Relaxed structures from a DFT study of Rh(C2H4)2(acac) adsorbed on Rh(211) precovered with 11.2 H per nm²

They can include metastable forms and reference structures, such as a clean host or a free molecule. Learned potentials proposed many of the starting structures, and made any amorphous part.

A slab (C9H35O2Rh121), relaxed in rev-vdW-DF2 with the first 60 atoms held:
167
Lattice="13.4753 0 0 -2.6951 13.2031 0 0 0 30" pbc="T T F"
Rh 6.738 0 6
Rh -0.27 1.32 6
Rh 6.199 2.641 6
Rh -0.808 3.961 6
Rh 5.66 5.281 6
Rh -1.347 6.601 6
Rh 5.121 7.922 6
Rh -1.887 9.242 6
Rh 4.582 10.562 6
Rh -2.426 11.883 6
Rh 2.156 0.44 6.778
Rh 8.624 1.76 6.778
Rh 1.617 3.081 6.778
Rh 8.085 4.401 6.778
Rh 1.078 5.721 6.778
Rh 7.546 7.042 6.778
Rh 0.539 8.362 6.778
Rh 7.007 9.682 6.778
Rh 0 11.002 6.778
Rh 6.468 12.323 6.778
Rh 11.05 0.88 7.556
Rh 4.043 2.2 7.556
Rh 10.511 3.521 7.556
Rh 3.504 4.841 7.556
Rh 9.972 6.161 7.556
Rh 2.965 7.482 7.556
Rh 9.433 8.802 7.556
Rh 2.426 10.122 7.556
Rh 8.894 11.443 7.556
Rh 1.887 12.763 7.556
Rh 0 0 8.334
Rh 6.468 1.32 8.334
Rh -0.539 2.641 8.334
Rh 5.929 3.961 8.334
Rh -1.078 5.281 8.334
Rh 5.39 6.601 8.334
Rh -1.617 7.922 8.334
Rh 4.851 9.242 8.334
Rh -2.156 10.562 8.334
Rh 4.312 11.883 8.334
Rh 8.894 0.44 9.112
Rh 1.887 1.76 9.112
Rh 8.355 3.081 9.112
Rh 1.347 4.401 9.112
Rh 7.816 5.721 9.112
Rh 0.808 7.042 9.112
Rh 7.277 8.362 9.112
Rh 0.27 9.682 9.112
Rh 6.738 11.002 9.112
Rh -0.269 12.323 9.112
Rh 4.312 0.88 9.89
Rh 10.78 2.2 9.89
Rh 3.773 3.521 9.89
Rh 10.241 4.841 9.89
Rh 3.234 6.161 9.89
Rh 9.702 7.482 9.89
Rh 2.695 8.802 9.89
Rh 9.163 10.122 9.89
Rh 2.156 11.443 9.89
Rh 8.624 12.763 9.89
Rh 13.188 1.32 10.647
Rh 12.651 3.96 10.646
Rh 5.645 5.276 10.643
Rh 12.107 6.596 10.637
Rh 5.102 7.915 10.643
Rh 11.571 9.242 10.644
Rh 4.572 10.565 10.645
Rh 11.036 11.882 10.638
Rh 6.184 2.636 10.653
Rh 4.025 13.202 10.657
Rh 2.128 0.44 11.413
Rh 8.6 1.755 11.429
Rh 1.593 3.073 11.417
Rh 8.059 4.392 11.422
Rh 1.052 5.713 11.405
Rh 7.519 7.038 11.414
Rh 0.505 8.35 11.4
Rh 6.984 9.682 11.421
Rh -0.022 11.002 11.397
Rh 6.444 12.318 11.431
Rh 11.041 0.881 12.196
Rh 4.032 2.197 12.201
Rh 10.509 3.518 12.191
Rh 3.501 4.859 12.201
Rh 9.979 6.162 12.186
Rh 2.951 7.483 12.202
Rh 9.432 8.804 12.186
Rh 2.419 10.128 12.176
Rh 8.9 11.443 12.188
Rh 1.878 12.744 12.223
Rh 6.43 1.305 13.038
Rh 12.905 2.644 13.042
Rh 5.92 4.002 13.047
Rh 12.384 5.32 13.018
Rh 5.386 6.582 13.024
Rh 11.861 7.9 13.033
Rh 4.835 9.226 13.008
Rh 11.308 10.58 13.026
Rh 4.269 11.866 13.038
Rh 10.757 13.172 13.012
Rh 1.337 4.437 13.739
Rh 7.812 5.753 13.735
Rh 0.802 7.05 13.717
Rh 0.257 9.682 13.696
Rh -0.317 12.298 13.709
Rh 8.871 0.433 13.801
Rh 1.843 1.737 13.792
Rh 8.337 3.09 13.787
Rh 7.29 8.326 13.761
Rh 6.73 10.989 13.796
H 7.079 0.068 14.215
H 0.126 1.384 14.206
H 6.617 2.691 14.179
H -0.408 4.089 14.183
H 5.522 7.96 14.198
H -1.473 9.329 14.187
H 4.971 10.621 14.178
Rh 2.653 8.8 14.403
Rh 4.268 0.864 14.475
Rh 10.774 2.204 14.497
Rh 3.735 3.532 14.491
Rh 10.249 4.861 14.484
Rh 3.176 6.191 14.485
Rh 9.687 7.474 14.472
Rh 9.181 10.112 14.483
Rh 2.067 11.394 14.549
Rh 8.639 12.762 14.486
H 5.261 4.352 14.643
H 2.52 0.485 14.948
H 8.465 4.507 14.942
H 8.998 1.844 14.966
H 1.997 3.168 14.95
H 7.41 9.732 14.953
H 6.853 12.391 14.962
H 9.546 11.569 15.411
H 11.604 0.994 15.474
H 4.463 2.287 15.497
H 11.05 3.639 15.476
H 10.537 6.293 15.467
H 9.941 8.886 15.495
H -0.647 6.62 16.195
H 4.19 6.238 16.345
H 0.562 5.233 16.352
O 3.083 9.271 16.388
H 4.923 11.107 16.424
C 2.829 10.605 16.495
H -1.841 10.567 16.61
C 1.501 11.134 16.645
C 0.203 6.192 16.735
H -0.969 12.135 16.668
Rh 1.743 7.704 16.801
C 0.286 10.369 16.809
O 0.217 9.102 16.872
H 3.862 12.465 16.9
C 3.283 6.194 16.996
C 4.021 11.382 16.987
H 1.43 12.168 16.997
H 2.882 5.187 17.139
C -0.998 11.109 17.058
H 4.193 11.132 18.05
C 0.461 6.569 18.063
C 3.281 7.099 18.095
H 4.015 7.908 18.115
H -1.167 11.15 18.149
H -0.186 7.289 18.569
H 1.013 5.893 18.719
H 2.919 6.779 19.073

A slab (C9H35O2Rh121), relaxed in rev-vdW-DF2 with the first 60 atoms held:
167
Lattice="13.4753 0 0 -2.6951 13.2031 0 0 0 30" pbc="T T F"
Rh 6.738 0 6
Rh -0.27 1.32 6
Rh 6.199 2.641 6
Rh -0.808 3.961 6
Rh 5.66 5.281 6
Rh -1.347 6.601 6
Rh 5.121 7.922 6
Rh -1.887 9.242 6
Rh 4.582 10.562 6
Rh -2.426 11.883 6
Rh 2.156 0.44 6.778
Rh 8.624 1.76 6.778
Rh 1.617 3.081 6.778
Rh 8.085 4.401 6.778
Rh 1.078 5.721 6.778
Rh 7.546 7.042 6.778
Rh 0.539 8.362 6.778
Rh 7.007 9.682 6.778
Rh 0 11.002 6.778
Rh 6.468 12.323 6.778
Rh 11.05 0.88 7.556
Rh 4.043 2.2 7.556
Rh 10.511 3.521 7.556
Rh 3.504 4.841 7.556
Rh 9.972 6.161 7.556
Rh 2.965 7.482 7.556
Rh 9.433 8.802 7.556
Rh 2.426 10.122 7.556
Rh 8.894 11.443 7.556
Rh 1.887 12.763 7.556
Rh 0 0 8.334
Rh 6.468 1.32 8.334
Rh -0.539 2.641 8.334
Rh 5.929 3.961 8.334
Rh -1.078 5.281 8.334
Rh 5.39 6.601 8.334
Rh -1.617 7.922 8.334
Rh 4.851 9.242 8.334
Rh -2.156 10.562 8.334
Rh 4.312 11.883 8.334
Rh 8.894 0.44 9.112
Rh 1.887 1.76 9.112
Rh 8.355 3.081 9.112
Rh 1.347 4.401 9.112
Rh 7.816 5.721 9.112
Rh 0.808 7.042 9.112
Rh 7.277 8.362 9.112
Rh 0.27 9.682 9.112
Rh 6.738 11.002 9.112
Rh -0.269 12.323 9.112
Rh 4.312 0.88 9.89
Rh 10.78 2.2 9.89
Rh 3.773 3.521 9.89
Rh 10.241 4.841 9.89
Rh 3.234 6.161 9.89
Rh 9.702 7.482 9.89
Rh 2.695 8.802 9.89
Rh 9.163 10.122 9.89
Rh 2.156 11.443 9.89
Rh 8.624 12.763 9.89
Rh 13.188 1.32 10.646
Rh 12.652 3.961 10.645
Rh 5.646 5.277 10.644
Rh 12.107 6.599 10.64
Rh 5.102 7.915 10.645
Rh 11.574 9.242 10.64
Rh 4.567 10.563 10.649
Rh 11.036 11.88 10.639
Rh 6.722 -0.001 10.657
Rh 6.186 2.638 10.654
Rh 2.127 0.441 11.412
Rh 8.6 1.755 11.428
Rh 1.592 3.074 11.417
Rh 8.059 4.397 11.427
Rh 1.052 5.713 11.408
Rh 7.52 7.04 11.427
Rh 0.515 8.35 11.391
Rh 6.984 9.678 11.428
Rh -0.022 11.002 11.393
Rh 6.444 12.316 11.431
Rh 11.04 0.882 12.192
Rh 4.031 2.198 12.202
Rh 10.509 3.519 12.188
Rh 3.499 4.858 12.201
Rh 9.977 6.16 12.188
Rh 2.95 7.481 12.211
Rh 9.441 8.804 12.184
Rh 2.414 10.128 12.185
Rh 8.897 11.444 12.183
Rh 1.877 12.746 12.221
Rh 6.428 1.304 13.036
Rh 12.904 2.644 13.04
Rh 5.916 4 13.045
Rh 12.38 5.323 13.019
Rh 5.379 6.582 13.019
Rh -1.602 7.93 13.016
Rh 4.831 9.229 13.008
Rh -2.149 10.558 13.009
Rh 4.266 11.868 13.04
Rh 10.755 13.167 13.011
Rh 1.333 4.438 13.74
Rh 0.783 7.062 13.717
Rh 0.222 9.673 13.671
Rh -0.326 12.286 13.701
Rh 8.87 0.432 13.8
Rh 1.841 1.735 13.788
Rh 8.342 3.087 13.784
Rh 7.805 5.728 13.763
Rh 7.278 8.35 13.798
Rh 6.74 10.994 13.796
H 7.08 0.07 14.216
H 0.127 1.376 14.202
H 6.618 2.69 14.174
H -0.406 4.097 14.183
H 5.517 7.976 14.2
H 4.976 10.624 14.175
Rh 2.641 8.804 14.409
Rh 4.264 0.86 14.473
Rh 10.777 2.2 14.495
Rh 3.732 3.53 14.492
Rh 10.262 4.848 14.483
Rh 3.174 6.193 14.482
Rh 9.759 7.493 14.471
Rh 9.22 10.133 14.473
Rh 2.053 11.392 14.547
Rh 8.642 12.767 14.482
H 5.263 4.342 14.643
H 2.517 0.482 14.938
H 1.993 3.169 14.95
H 8.46 4.486 14.948
H 7.941 7.121 14.95
H 8.997 1.838 14.964
H 7.409 9.753 14.954
H 6.85 12.394 14.963
H 10.627 6.292 15.417
H 10.175 8.949 15.371
H 9.591 11.593 15.387
H 11.61 0.996 15.473
H 4.458 2.283 15.496
H 11.07 3.633 15.474
H -0.813 6.778 16.152
H 0.326 5.338 16.341
H 3.978 6.156 16.323
O 3.013 9.269 16.409
H 4.914 11.04 16.418
C 2.803 10.612 16.496
H -1.846 10.816 16.493
C 0.005 6.315 16.712
C 1.496 11.189 16.652
Rh 1.6 7.762 16.791
O 0.121 9.211 16.8
C 0.249 10.476 16.786
H -0.903 12.318 16.776
H 3.9 12.441 16.872
C 3.045 6.167 16.956
C -1.005 11.259 17.046
C 4.022 11.354 16.976
H 1.466 12.225 17.005
H 2.583 5.185 17.085
C 0.251 6.693 18.041
H 4.185 11.115 18.043
C 3.108 7.055 18.064
H 3.888 7.82 18.09
H -1.242 11.185 18.122
H -0.377 7.444 18.526
H 0.761 6.002 18.716
H 2.732 6.745 19.041

A slab (C9H35O2Rh121), relaxed in rev-vdW-DF2 with the first 60 atoms held:
167
Lattice="13.4753 0 0 -2.6951 13.2031 0 0 0 30" pbc="T T F"
Rh 6.738 0 6
Rh -0.27 1.32 6
Rh 6.199 2.641 6
Rh -0.808 3.961 6
Rh 5.66 5.281 6
Rh -1.347 6.601 6
Rh 5.121 7.922 6
Rh -1.887 9.242 6
Rh 4.582 10.562 6
Rh -2.426 11.883 6
Rh 2.156 0.44 6.778
Rh 8.624 1.76 6.778
Rh 1.617 3.081 6.778
Rh 8.085 4.401 6.778
Rh 1.078 5.721 6.778
Rh 7.546 7.042 6.778
Rh 0.539 8.362 6.778
Rh 7.007 9.682 6.778
Rh 0 11.002 6.778
Rh 6.468 12.323 6.778
Rh 11.05 0.88 7.556
Rh 4.043 2.2 7.556
Rh 10.511 3.521 7.556
Rh 3.504 4.841 7.556
Rh 9.972 6.161 7.556
Rh 2.965 7.482 7.556
Rh 9.433 8.802 7.556
Rh 2.426 10.122 7.556
Rh 8.894 11.443 7.556
Rh 1.887 12.763 7.556
Rh 0 0 8.334
Rh 6.468 1.32 8.334
Rh -0.539 2.641 8.334
Rh 5.929 3.961 8.334
Rh -1.078 5.281 8.334
Rh 5.39 6.601 8.334
Rh -1.617 7.922 8.334
Rh 4.851 9.242 8.334
Rh -2.156 10.562 8.334
Rh 4.312 11.883 8.334
Rh 8.894 0.44 9.112
Rh 1.887 1.76 9.112
Rh 8.355 3.081 9.112
Rh 1.347 4.401 9.112
Rh 7.816 5.721 9.112
Rh 0.808 7.042 9.112
Rh 7.277 8.362 9.112
Rh 0.27 9.682 9.112
Rh 6.738 11.002 9.112
Rh -0.269 12.323 9.112
Rh 4.312 0.88 9.89
Rh 10.78 2.2 9.89
Rh 3.773 3.521 9.89
Rh 10.241 4.841 9.89
Rh 3.234 6.161 9.89
Rh 9.702 7.482 9.89
Rh 2.695 8.802 9.89
Rh 9.163 10.122 9.89
Rh 2.156 11.443 9.89
Rh 8.624 12.763 9.89
Rh 13.19 1.32 10.64
Rh 12.652 3.96 10.646
Rh 5.647 5.277 10.645
Rh 12.108 6.598 10.639
Rh 5.104 7.915 10.644
Rh 11.572 9.241 10.645
Rh 4.572 10.565 10.645
Rh 11.035 11.883 10.639
Rh 6.721 -0.001 10.657
Rh 6.18 2.636 10.659
Rh 2.131 0.438 11.404
Rh 8.6 1.754 11.428
Rh 1.593 3.076 11.409
Rh 8.058 4.394 11.428
Rh 1.052 5.716 11.406
Rh 7.519 7.039 11.428
Rh 0.512 8.352 11.397
Rh 6.985 9.68 11.429
Rh -0.023 10.999 11.397
Rh 6.445 12.319 11.431
Rh 11.052 0.884 12.188
Rh 4.029 2.196 12.205
Rh 10.507 3.522 12.187
Rh 3.498 4.858 12.202
Rh 9.978 6.163 12.191
Rh 2.949 7.482 12.208
Rh 9.429 8.801 12.189
Rh 2.419 10.13 12.18
Rh 8.9 11.44 12.185
Rh 1.879 12.744 12.224
Rh 6.429 1.302 13.042
Rh 12.925 2.619 13.023
Rh 5.914 3.998 13.049
Rh 12.381 5.315 13.02
Rh 5.374 6.579 13.017
Rh -1.611 7.901 13.035
Rh 4.829 9.231 13.006
Rh 11.304 10.582 13.028
Rh 4.272 11.871 13.039
Rh 10.767 13.201 12.999
Rh 1.809 1.735 13.744
Rh 1.324 4.421 13.733
Rh 0.796 7.048 13.718
Rh 0.256 9.685 13.695
Rh -0.333 12.309 13.7
Rh 8.886 0.438 13.801
Rh 8.349 3.084 13.787
Rh 7.799 5.722 13.762
Rh 7.261 8.348 13.797
Rh 6.74 11.001 13.795
H 7.097 0.073 14.216
H 6.623 2.688 14.178
H -0.4 4.059 14.179
H 5.502 7.974 14.199
H -1.475 9.334 14.186
H 4.977 10.627 14.174
Rh 2.647 8.801 14.408
Rh 4.247 0.865 14.474
Rh 10.808 2.205 14.484
Rh 3.722 3.525 14.492
Rh 10.263 4.848 14.484
Rh 3.171 6.186 14.483
Rh 9.728 7.485 14.484
Rh 9.19 10.128 14.485
Rh 2.061 11.403 14.549
Rh 8.671 12.775 14.473
H 5.256 4.326 14.65
H 2.489 0.487 14.927
H 1.976 3.161 14.933
H 8.46 4.481 14.948
H 9.014 1.838 14.96
H 7.926 7.116 14.955
H 7.394 9.757 14.961
H 6.862 12.403 14.956
H 11.776 1.029 15.376
H 10.61 6.293 15.43
H 9.597 11.586 15.386
H 4.437 2.28 15.506
H 11.095 3.644 15.461
H 10.009 8.915 15.47
H -0.752 6.746 16.189
H 0.408 5.316 16.334
H 4.059 6.176 16.316
O 3.049 9.275 16.4
H 4.929 11.07 16.412
C 2.824 10.615 16.495
H -1.835 10.724 16.573
C 0.082 6.283 16.727
C 1.51 11.176 16.651
H -0.916 12.256 16.745
Rh 1.664 7.747 16.803
C 0.276 10.443 16.816
O 0.173 9.178 16.865
H 3.899 12.456 16.877
C 3.139 6.173 16.961
C 4.035 11.37 16.975
H 1.467 12.213 17
H 2.695 5.183 17.102
C -0.988 11.212 17.074
H 4.205 11.127 18.039
C 0.35 6.641 18.058
C 3.196 7.068 18.065
H 3.964 7.846 18.079
H -1.188 11.193 18.16
H -0.276 7.377 18.569
H 0.88 5.944 18.71
H 2.834 6.756 19.047

A slab (C9H35O2Rh121), relaxed in rev-vdW-DF2 with the first 60 atoms held:
167
Lattice="13.4753 0 0 -2.6951 13.2031 0 0 0 30" pbc="T T F"
Rh 6.738 0 6
Rh -0.27 1.32 6
Rh 6.199 2.641 6
Rh -0.808 3.961 6
Rh 5.66 5.281 6
Rh -1.347 6.601 6
Rh 5.121 7.922 6
Rh -1.887 9.242 6
Rh 4.582 10.562 6
Rh -2.426 11.883 6
Rh 2.156 0.44 6.778
Rh 8.624 1.76 6.778
Rh 1.617 3.081 6.778
Rh 8.085 4.401 6.778
Rh 1.078 5.721 6.778
Rh 7.546 7.042 6.778
Rh 0.539 8.362 6.778
Rh 7.007 9.682 6.778
Rh 0 11.002 6.778
Rh 6.468 12.323 6.778
Rh 11.05 0.88 7.556
Rh 4.043 2.2 7.556
Rh 10.511 3.521 7.556
Rh 3.504 4.841 7.556
Rh 9.972 6.161 7.556
Rh 2.965 7.482 7.556
Rh 9.433 8.802 7.556
Rh 2.426 10.122 7.556
Rh 8.894 11.443 7.556
Rh 1.887 12.763 7.556
Rh 0 0 8.334
Rh 6.468 1.32 8.334
Rh -0.539 2.641 8.334
Rh 5.929 3.961 8.334
Rh -1.078 5.281 8.334
Rh 5.39 6.601 8.334
Rh -1.617 7.922 8.334
Rh 4.851 9.242 8.334
Rh -2.156 10.562 8.334
Rh 4.312 11.883 8.334
Rh 8.894 0.44 9.112
Rh 1.887 1.76 9.112
Rh 8.355 3.081 9.112
Rh 1.347 4.401 9.112
Rh 7.816 5.721 9.112
Rh 0.808 7.042 9.112
Rh 7.277 8.362 9.112
Rh 0.27 9.682 9.112
Rh 6.738 11.002 9.112
Rh -0.269 12.323 9.112
Rh 4.312 0.88 9.89
Rh 10.78 2.2 9.89
Rh 3.773 3.521 9.89
Rh 10.241 4.841 9.89
Rh 3.234 6.161 9.89
Rh 9.702 7.482 9.89
Rh 2.695 8.802 9.89
Rh 9.163 10.122 9.89
Rh 2.156 11.443 9.89
Rh 8.624 12.763 9.89
Rh 13.188 1.319 10.645
Rh 6.186 2.641 10.649
Rh 12.651 3.962 10.645
Rh 5.645 5.278 10.642
Rh 12.108 6.601 10.642
Rh 5.103 7.914 10.648
Rh 11.575 9.242 10.639
Rh 4.566 10.563 10.649
Rh 11.034 11.881 10.645
Rh 6.725 0.002 10.655
Rh 2.128 0.441 11.419
Rh 8.602 1.757 11.417
Rh 1.585 3.07 11.422
Rh 8.062 4.402 11.414
Rh 1.053 5.714 11.404
Rh 7.516 7.039 11.428
Rh 0.514 8.352 11.393
Rh 6.983 9.676 11.43
Rh -0.025 11.005 11.405
Rh 6.444 12.313 11.425
Rh 11.042 0.878 12.189
Rh 4.036 2.192 12.187
Rh 10.507 3.522 12.187
Rh 3.503 4.857 12.201
Rh 9.976 6.161 12.19
Rh 2.951 7.484 12.201
Rh 9.44 8.805 12.19
Rh 2.413 10.129 12.186
Rh 8.888 11.441 12.191
Rh 1.881 12.75 12.216
Rh 6.44 1.315 13.044
Rh 12.901 2.648 13.046
Rh 5.909 3.985 13.018
Rh 12.383 5.32 13.018
Rh 5.379 6.569 13.027
Rh -1.607 7.929 13.014
Rh 4.824 9.227 13.008
Rh 11.315 10.525 13.024
Rh 4.267 11.874 13.041
Rh 10.738 13.193 13.032
Rh 1.342 4.445 13.746
Rh 0.79 7.057 13.715
Rh 0.232 9.658 13.683
Rh -0.286 12.3 13.738
Rh 8.875 0.464 13.762
Rh 1.857 1.761 13.797
Rh 8.346 3.072 13.754
Rh 7.782 5.711 13.758
Rh 7.268 8.342 13.797
Rh 6.717 10.995 13.796
H 7.079 0.086 14.213
H 0.123 1.401 14.207
H 6.593 2.739 14.19
H -0.406 4.106 14.185
H 5.51 7.965 14.2
H 4.961 10.622 14.181
H -2.024 11.913 14.182
Rh 2.647 8.794 14.412
Rh 4.282 0.882 14.468
Rh 10.719 2.193 14.478
Rh 3.772 3.528 14.471
Rh 10.249 4.834 14.48
Rh 3.173 6.18 14.501
Rh 9.749 7.483 14.475
Rh 9.182 10.127 14.486
Rh 2.069 11.383 14.541
Rh 8.597 12.776 14.492
H 2 3.199 14.946
H 8.47 4.466 14.941
H 7.935 7.106 14.944
H 2.542 0.498 14.951
H 7.396 9.751 14.959
H 6.839 12.421 14.961
H 4.197 4.969 15.314
H 10.633 6.284 15.41
H 10.124 8.94 15.392
H 11.512 0.995 15.505
H 4.561 2.31 15.471
H 10.993 3.602 15.497
H 9.42 11.566 15.476
H -0.5 6.484 16.023
H 0.771 5.186 16.371
O 3.097 9.296 16.382
H 4.927 11.129 16.423
C 2.831 10.631 16.485
H -1.85 10.681 16.608
C 1.503 11.162 16.639
C 0.321 6.139 16.661
Rh 1.777 7.745 16.813
O 0.179 9.149 16.754
C 0.271 10.412 16.776
H -0.937 12.22 16.774
H 4.33 6.717 16.915
H 3.864 12.496 16.872
C 4.021 11.413 16.975
H 1.445 12.191 17.008
C -0.99 11.169 17.086
C 3.409 6.542 17.483
H 3.15 5.487 17.605
C 0.422 6.594 17.982
H 4.186 11.178 18.042
H -1.149 11.133 18.178
H -0.309 7.301 18.381
C 3.049 7.481 18.486
H 3.636 8.397 18.589
H 0.935 5.976 18.721
H 2.524 7.174 19.391

A slab (C9H35O2Rh121, net moment 0.2 μB), relaxed in rev-vdW-DF2 with the first 60 atoms held:
167
Lattice="13.4753 0 0 -2.6951 13.2031 0 0 0 30" pbc="T T F"
Rh 6.738 0 6
Rh -0.27 1.32 6
Rh 6.199 2.641 6
Rh -0.808 3.961 6
Rh 5.66 5.281 6
Rh -1.347 6.601 6
Rh 5.121 7.922 6
Rh -1.887 9.242 6
Rh 4.582 10.562 6
Rh -2.426 11.883 6
Rh 2.156 0.44 6.778
Rh 8.624 1.76 6.778
Rh 1.617 3.081 6.778
Rh 8.085 4.401 6.778
Rh 1.078 5.721 6.778
Rh 7.546 7.042 6.778
Rh 0.539 8.362 6.778
Rh 7.007 9.682 6.778
Rh 0 11.002 6.778
Rh 6.468 12.323 6.778
Rh 11.05 0.88 7.556
Rh 4.043 2.2 7.556
Rh 10.511 3.521 7.556
Rh 3.504 4.841 7.556
Rh 9.972 6.161 7.556
Rh 2.965 7.482 7.556
Rh 9.433 8.802 7.556
Rh 2.426 10.122 7.556
Rh 8.894 11.443 7.556
Rh 1.887 12.763 7.556
Rh 0 0 8.334
Rh 6.468 1.32 8.334
Rh -0.539 2.641 8.334
Rh 5.929 3.961 8.334
Rh -1.078 5.281 8.334
Rh 5.39 6.601 8.334
Rh -1.617 7.922 8.334
Rh 4.851 9.242 8.334
Rh -2.156 10.562 8.334
Rh 4.312 11.883 8.334
Rh 8.894 0.44 9.112
Rh 1.887 1.76 9.112
Rh 8.355 3.081 9.112
Rh 1.347 4.401 9.112
Rh 7.816 5.721 9.112
Rh 0.808 7.042 9.112
Rh 7.277 8.362 9.112
Rh 0.27 9.682 9.112
Rh 6.738 11.002 9.112
Rh -0.269 12.323 9.112
Rh 4.312 0.88 9.89
Rh 10.78 2.2 9.89
Rh 3.773 3.521 9.89
Rh 10.241 4.841 9.89
Rh 3.234 6.161 9.89
Rh 9.702 7.482 9.89
Rh 2.695 8.802 9.89
Rh 9.163 10.122 9.89
Rh 2.156 11.443 9.89
Rh 8.624 12.763 9.89
Rh 13.193 1.318 10.646
Rh 6.185 2.64 10.641
Rh 12.651 3.961 10.649
Rh 5.646 5.28 10.642
Rh 5.108 7.92 10.646
Rh 11.575 9.24 10.644
Rh 4.567 10.561 10.647
Rh 11.036 11.881 10.643
Rh 4.028 13.2 10.647
Rh 12.112 6.599 10.65
Rh 2.128 0.433 11.419
Rh 8.595 1.756 11.416
Rh 1.587 3.075 11.416
Rh 8.054 4.396 11.409
Rh 1.056 5.717 11.411
Rh 7.519 7.035 11.418
Rh 0.509 8.357 11.418
Rh 6.978 9.676 11.415
Rh -0.031 10.996 11.411
Rh 6.447 12.319 11.41
Rh 11.054 0.882 12.186
Rh 4.043 2.2 12.18
Rh 10.513 3.522 12.189
Rh 3.507 4.843 12.181
Rh 9.974 6.16 12.19
Rh 2.968 7.484 12.186
Rh 9.435 8.801 12.182
Rh 2.427 10.122 12.186
Rh 8.897 11.444 12.182
Rh 1.887 12.761 12.188
Rh 6.43 1.325 13.021
Rh 12.903 2.631 13.024
Rh 5.912 3.958 12.995
Rh 12.366 5.276 13.022
Rh 5.359 6.585 13.031
Rh 11.821 7.926 13.033
Rh 4.818 9.232 13.023
Rh 11.302 10.559 12.997
Rh 4.279 11.877 13.016
Rh 10.749 13.187 13.032
Rh 8.318 3.079 13.747
Rh -0.306 12.313 13.749
Rh 8.883 0.44 13.77
Rh 1.879 1.756 13.774
Rh 1.337 4.401 13.771
Rh 7.779 5.712 13.75
Rh 0.796 7.042 13.773
Rh 7.269 8.357 13.772
Rh 0.231 9.678 13.751
Rh 6.727 11.001 13.771
H 7.533 1.549 14.426
H 0.564 2.863 14.447
H 0.016 5.506 14.449
H 5.952 9.467 14.446
H 5.401 12.091 14.432
H 1.087 0.222 14.46
Rh 4.286 0.887 14.466
Rh 10.748 2.187 14.47
Rh 3.755 3.519 14.458
Rh 10.219 4.837 14.479
Rh 3.202 6.153 14.465
H 6.473 6.823 14.459
Rh 9.67 7.485 14.469
H -0.533 8.142 14.459
Rh 2.665 8.788 14.468
Rh 9.143 10.12 14.459
Rh 2.136 11.437 14.475
Rh 8.59 12.754 14.467
H 8.447 4.478 14.961
H 0.362 11.076 14.959
H 2.42 12.87 15.441
H 11.507 0.973 15.493
H 4.575 2.321 15.453
H 11.025 3.615 15.466
H 3.978 4.934 15.481
H 10.485 6.274 15.462
H 3.441 7.579 15.48
H 9.933 8.905 15.471
H 2.949 10.221 15.46
H 9.356 11.537 15.488
H 4.374 12.718 16.663
H 6.675 1.988 16.757
C 7.805 0.174 17.134
C 7.586 1.559 17.186
H 6.123 12.971 17.2
H 2.8 1.168 17.261
H 8.425 2.252 17.288
H 0.219 12.609 17.29
C 2.834 0.296 17.934
O 5.162 0.529 18.169
H 1.905 0.241 18.512
C 4.056 0.385 18.807
Rh 6.999 0.686 19.03
H 6.821 12.846 19.244
H 9.292 2.148 19.288
C 8.835 0.13 19.945
C 8.71 1.525 19.97
C 3.919 0.301 20.203
H 2.908 0.178 20.587
H 5.871 12.744 20.825
O 6.204 0.51 20.897
H 8.35 2.029 20.87
C 4.952 0.362 21.148
C 4.625 0.25 22.615
H 3.553 0.113 22.794
H 2.482 12.605 23.046
H 4.969 1.156 23.134
